formula, symmetry, theory, remark, result
Fe2SrO6, P63/mcm, r2SCAN, not the ground state, C33 144.4 GPa; C44 39.96 GPa; largest atomic spin magnetic moment 2.465 Bohr magnetons; Poisson's ratio from the Hill-averaged bulk and shear moduli 0.315; longitudinal sound velocity vl (polycrystalline) 6.381 km s⁻¹; vt (polycrystal) 3.316 km s⁻¹
VCoSi, R-3m, PBEsol, -, C33 297.8 GPa; C44 110.6 GPa; Poisson's ratio from the Hill-averaged bulk and shear moduli 0.307; longitudinal sound velocity vl (polycrystalline) 7.305 km s⁻¹; vt (polycrystal) 3.856 km s⁻¹; elastic-constant Debye temperature TD 543.5 K